Compound, Symmetry, Theory, Result
triclinic Rb2MoAs2O9, P-1, r2SCAN, nearest neighbours (As–O) 1.64 Å; nearest neighbours (Mo–O) 1.71 Å; nearest neighbours (Rb–O) 2.80 Å
tetragonal HfRu2RhB, P4/mmm, r2SCAN, quadrupole coupling size (Ru) 69.6 MHz; highest NQR line (Ru) 18.4 MHz; field gradient Vzz (Rh) -2.79 ×10²¹ V/m²; field gradient's asymmetry (Rh) 0.00; field gradient Vzz (B) 0.13 ×10²¹ V/m²; field gradient's asymmetry (B) 0.00
triclinic Ni2Mn3W(PO4)6, P1, r²SCAN+U, elastic constant (C11) 139 GPa; elastic constant (C12) 92.4 GPa; elastic constant (C13) 83.7 GPa; elastic constant (C22) 179 GPa; elastic constant (C23) 86.4 GPa; elastic constant (C33) 184 GPa
monoclinic Pb2NbO2(SeO3)2Br, P21, r2SCAN, volume 17 Å³/atom